Computed values

formula & symmetry & case & functional & remark & result \\
\hline
(010)-oriented monoclinic Ta$_3$NbV surface & C2/m, monoclinic & film thickness 4.5 Å & HSE06 & - & density of states N(E) averaged over approximately E$_F$ ± 0.2 eV 1.001 states/eV per atom \\
tetragonal Ca$_2$Rh$_3$NiGa$_4$ & P$\bar{4}$m2, tetragonal & neutral rhodium-on-gallium antisite (Rh$_{Ga}$) (site 3 of 3), 30-site supercell, all Δμ = 0 relative to the elemental phases & PBEsol & - & formation energy 1.92 eV \\
monoclinic VAlO$_3$ & P2$_1$/m, monoclinic & - & PET-OMat-S (machine-learned potential) & not the ground state & atomic volume 11.3 Å³/atom \\
trigonal Nb$_2$CuCS$_2$ & P3m1, trigonal & neutral sulfur interstitial (S$_{i}$), simulation box of 24 atoms & TM & - & density of states N(E) averaged over approximately E$_F$ ± 0.4 eV 0.268 states/eV per atom \\
trigonal lanthanum lutetium oxide (LaLuO$_3$) & P3m1, trigonal & - & PBEsol & - & E$_f$ -3.51 eV/atom \\
monoclinic LaY$_2$Al$_9$ & C2/m, monoclinic & neutral aluminum vacancy (V$_{Al}$) (site 1 of 3), 36-site supercell, all Δμ = 0 relative to the elemental phases & PET-OMat-S (machine-learned potential) & - & formation energy 1.38 eV \\
(010)-oriented monoclinic PdAu$_2$Sn$_4$ surface & C2/m, monoclinic & film thickness 8.3 Å & PBEsol & - & workfunction 4.42 eV \\
ε-Fe2N-type ditungsten carbide & - & - & rev-vdW-DF2 & - & density of states N(E) averaged over approximately E$_F$ ± 0.4 eV 0.557 states/eV per atom \\